- BaPdAs (P-6m2), (11-20) surface, 4.3 Å film: r2SCAN+SOC work function 3.47 eV
- Ta3Mo (Fm-3m), (110) surface, 6.9 Å film: r2SCAN meta-GGA work function 4.79 eV